First-principles data

When a F–C defect pair (FO–CO) in hafnium zirconate (HfZrO4) (Pc) (polar orthorhombic phase, Hf and Zr in alternate (001) planes, charge -2, spin 1/2, on the O site with 1 Hf and 2 Zr at a mean 2.11 Å and the O site with 2 Hf and 2 Zr at a mean 2.19 Å, about C1 symmetry, nucleus: Zr with 7 O at 2.08 to 2.22 Å, 3.31 Å from the atom with the most spin) is calculated with HSE06 (remark: hardly checked against measurements for such a metal; much of the isotropic part may be the PAW potential's error; the isotropic part is numerically unsure by about 3 MHz; the orbital term is left out, and may be large; the isotropic part lacks core polarization), the A(⁹¹Zr) principal value (smallest in magnitude) is 13.6 MHz, the zirconium-91 principal hyperfine coupling (intermediate in magnitude) is 23.5 MHz and the largest-magnitude principal value of the ⁹¹Zr hyperfine tensor is 27.7 MHz.
When a vacancy–Zr defect pair (VAl–ZrAl) in 2H-aluminium nitride (charge +1, spin 3/2, about Cs symmetry, nucleus: Zr with 5 N at 1.96 to 2.93 Å, part of the defect, 4.45 Å from the atom with the most spin) is calculated with HSE06 (remark: the ground state is unsure; the isotropic part is numerically unsure by about 3 MHz; the isotropic part lacks core polarization), the A(⁹¹Zr) principal value (smallest in magnitude) is 0.80 MHz, the zirconium-91 principal hyperfine coupling (intermediate in magnitude) is 1.58 MHz and the largest-magnitude principal value of the ⁹¹Zr hyperfine tensor is 1.78 MHz.